| crystal | symmetry | system | functional | result |
|---|---|---|---|---|
| In1 Li1 Te2 | P-3m1, no. 164 | pressure: 6 GPa | HSE06 | frequency of the lowest Γ-point optical mode (negative values denote imaginary frequencies) 104.4 cm-1 |
| O4 Pb1 Sr3 | Amm2, no. 38 | (100)-plane biaxial strain: +1.5% | PBEsol | frequency of the lowest Γ-point optical mode (negative values denote imaginary frequencies) -82.42 cm-1; ε_∞ (isotropic average) 5.502; long-wavelength index of refraction (isotropic average) 2.346 |